Task: estimate the r2SCAN+rVV10 result for Rb2Pb2BiSb (space group P3m1).
Answer: nearest neighbours (Pb–Sb) 3.02 Å, nearest neighbours (Pb–Bi) 3.06 Å, nearest neighbours (Rb–Sb) 3.60 Å and nearest neighbours (Rb–Bi) 3.64 Å